First-principles data

According to RPBE on rescaled r²SCAN geometries, cleavage through a sheet of Fe on Mo sites in the (001) plane of MoSi2 in I4/mmm (C11b structure, 2.44 Fe per nm² or 1 per 4 primitive cells of the plane, neutral cell, cut between atomic planes 1.33 Å apart, with Si outermost on both sides) (remark: not checked against measurements) has a change in the rigid work of separation per Fe atom (from the pure crystal's) of -0.84 eV, a peak traction (in rigid separation, estimated at r2SCAN's peak opening) of 30.3 GPa and a relative change in the peak traction (from the pure crystal's, estimated at r2SCAN's peak opening) of -5.9 %.